r2SCAN+rVV10 gives the reaction Ge-Ge + H2S → Ge-SH + H-Ge of one molecule with one Ge-Ge bond in GeSe in the amorphous state (at one 2.6 Å bond picked for a low transition state, with the attacked Ge bonded to 2 Se and 1 Ge, and the leaving Ge to 2 Se and 2 Ge at angles of 103°, 110° and 127° to the bond, at the transition state) (remark: a learned potential made the glass; other bonds change too) a Bader charge of the attacked Ge of 0.74 e, a Bader charge of the leaving Ge of 0.63 e, a Bader charge of the molecule's S of -0.27 e and a Bader charge of the transferred H of -0.02 e. r2SCAN+rVV10 gives the reaction Ge-S + H2S → Ge-SH + H-S of one molecule with one Ge-S bond in GeS2 in the amorphous state (at one 2.14 Å bond picked for a low transition state, with the attacked Ge bonded to 3 S, and the leaving S to 2 Ge at an angle of 100° to the bond, at the transition state) (remark: a learned potential made the glass; the attacked bond doesn't fully break) a Bader charge of the attacked Ge of 1.36 e, a Bader charge of the leaving S of -0.62 e, a Bader charge of the molecule's S of -0.27 e and a Bader charge of the transferred H of 0.24 e. r2SCAN+rVV10 predicts that the reaction Ge-O + CH3OH → Ge-OCH3 + H-O of one molecule with one Ge-O bond in amorphous GeO2 (at one 1.75 Å bond picked for a low transition state, with the attacked Ge bonded to 4 O, and the leaving O to 2 Ge at an angle of 113° to the bond, in the product) (remark: a learned potential made the glass; the attacked bond doesn't fully break) has a Bader charge of the attacked Ge of 2.52 e, a Bader charge of the leaving O of -1.27 e, a Bader charge of the molecule's O of -1.17 e and a Bader charge of the transferred H of 0.68 e. r2SCAN+rVV10 predicts that the reaction Ge-Se + H2S → Ge-SH + H-Se of one molecule with one Ge-Se bond in GeSe2 in the amorphous state (at one 2.39 Å bond picked as typical, with the attacked Ge bonded to 4 Se, and the leaving Se to 2 Ge at an angle of 80° to the bond, before the molecule comes) (remark: a learned potential made the glass) has a Bader charge of the attacked Ge of 1.00 e and a Bader charge of the leaving Se of -0.51 e.